Simulation summary

At the HSEsol+SOC level, AlF6NaTl2 (110) [Fm-3m] (11.7 Å film) (remark: doubtful: it includes the strain energy of another functional's geometry) shows a surface energy γ of 0.33 J/m2.
According to HISS, Nb2Ta2Ti (100) [C2/m] (20.0 Å film) (remark: doubtful: it includes the strain energy of another functional's geometry) has a surface energy γ of 3.07 J/m2.